DFT results

| crystal | space group | system | method | remark | log10 diffusivity (m²/s, T = 100 °C) | log10 diffusivity (m²/s, T = 400 °C) | log10 diffusivity (m²/s, T = 800 °C) | diffusion activation energy Q (from the slope of the Arrhenius plot at 400 °C) [eV] | base-10 logarithm of the Arrhenius prefactor for diffusion in m²/s at 400 °C |
|---|---|---|---|---|---|---|---|---|---|
| Ti2CN | I41/amd, #141 | Cl_i migration, in its stable configuration Cl displaces C and occupies its site, along [001], where diffusion is fastest | PBEsol + harmonic transition-state theory on rescaled r²SCAN geometries and vibrations | not checked against measurements; the lowest interstitial has a host atom off its site, which may take a high barrier to reach; in the undisturbed crystal it would dissolve less, bind to vacancies much more strongly and perhaps move faster; the small cell strains the interstitial, raising its energy; the small cell strains the saddle, raising its energy; a lower path may have been missed; most of the impurity would be trapped at vacancies, so a measured diffusivity would be lower; reaching this path from the most stable site may cost more | -69.7 | -41.9 | -29.0 | 4.63 | -7.2 |